Computed values

r²SCAN gives Na5Sn2 in R-3m a Sn–Sn nearest-neighbor distance of 2.98 Å and a Na–Na nearest-neighbor distance of 3.16 Å.
r²SCAN gives Ni4Cu4Zn in I4/mmm a Ni–Ni nearest-neighbor distance of 2.41 Å, a shortest Ni–Cu distance of 2.47 Å and a shortest Cu–Zn distance of 2.53 Å.
r²SCAN predicts that Y6Ir5Pd in Immm has a shortest Y–Ir distance of 2.95 Å and a shortest Y–Pd distance of 2.98 Å.
r²SCAN gives Ba6NiRh in R-3 a shortest Ba–Rh distance of 3.09 Å and a shortest Ba–Ni distance of 3.14 Å.
r2SCAN+rVV10 gives C13H15N2O5PS in P-1 a shortest P–S distance of 1.92 Å.
r2SCAN+rVV10 predicts that C6H6NO6PZn in P21/m has a shortest H–O distance of 0.98 Å, a shortest H–C distance of 1.08 Å, a shortest C–O distance of 1.23 Å, a shortest N–C distance of 1.34 Å, a C–C nearest-neighbor distance of 1.38 Å and a shortest P–O distance of 1.52 Å.
r2SCAN+U+rVV10 gives MnTiF6·6H2O in R-3 a shortest O–H distance of 0.97 Å, a shortest H–F distance of 1.75 Å, a shortest Ti–F distance of 1.87 Å and a shortest Mn–O distance of 2.17 Å.
r2SCAN+U predicts that Ba2AmWO6 in C2/m has a shortest W–O distance of 1.92 Å, a shortest Am–O distance of 2.27 Å and a shortest Ba–O distance of 2.79 Å.
r²SCAN gives Sr2Pt4Al3 in Cmce a shortest Pt–Al distance of 2.56 Å and a shortest Sr–Pt distance of 3.02 Å.
r²SCAN predicts that MgAu5In4 in P1 has a shortest Mg–Au distance of 2.74 Å, a shortest Au–In distance of 2.80 Å and an Au–Au nearest-neighbor distance of 2.81 Å.
r²SCAN predicts that Y6P3Se2S in C2/m has a shortest Y–P distance of 2.76 Å, a shortest Y–S distance of 2.88 Å and a shortest Y–Se distance of 2.92 Å.
r²SCAN gives SrNiPt in P-6m2 a shortest Ni–Pt distance of 2.39 Å and a shortest Sr–Ni distance of 3.24 Å.
r2SCAN+U+rVV10 predicts that TlCu2MnCl8 in P-1 has a shortest Cu–Cl distance of 2.29 Å, a shortest Mn–Cl distance of 2.30 Å and a shortest Tl–Cl distance of 3.26 Å.
r²SCAN predicts that Fe3Al4 in C2/m has a shortest Fe–Al distance of 2.42 Å and a Fe–Fe nearest-neighbor distance of 2.50 Å.
r2SCAN+rVV10 gives Yb(OH)2Cl in Pnma a shortest O–H distance of 0.97 Å, a shortest Yb–O distance of 2.28 Å and a shortest H–Cl distance of 2.45 Å.
r²SCAN predicts that RbBa2RuO5 in Immm has a shortest Ru–O distance of 1.98 Å, a shortest Ba–O distance of 2.65 Å and a shortest Rb–O distance of 3.09 Å.
r²SCAN predicts that EuAl in Pmmn has an Al–Al nearest-neighbor distance of 2.70 Å and a shortest Eu–Al distance of 3.21 Å.
r²SCAN gives Sr3Rh3Zn in Cmcm a shortest Rh–Zn distance of 2.58 Å, a Rh–Rh nearest-neighbor distance of 2.62 Å and a shortest Sr–Rh distance of 3.01 Å.
r2SCAN+rVV10 predicts that In3PaSn2Te6 in C2/m has a shortest Pa–Te distance of 3.01 Å, a shortest Sn–Te distance of 3.16 Å and a shortest In–Te distance of 3.28 Å.
r²SCAN predicts that Ca2RuAuN in P4/mmm has a shortest Ru–N distance of 1.88 Å, a shortest Ca–N distance of 2.51 Å and a shortest Ca–Au distance of 3.13 Å.
r²SCAN gives Ti3Ta2Co2 in C2/m a shortest Ti–Co distance of 2.41 Å and a shortest Ta–Co distance of 2.58 Å.
r²SCAN predicts that VNi2Rh6 in C2/m has a shortest V–Rh distance of 2.54 Å, a shortest Ni–Rh distance of 2.57 Å and a Rh–Rh nearest-neighbor distance of 2.61 Å.
r2SCAN+rVV10 gives Cs2Pb2NpS6 in C2/m a shortest Np–S distance of 2.55 Å, a shortest Pb–S distance of 2.91 Å and a shortest Cs–S distance of 3.46 Å.
r²SCAN predicts that TiAuGa2 in P4/mmm has a shortest Au–Ga distance of 2.80 Å and a shortest Ti–Ga distance of 2.80 Å.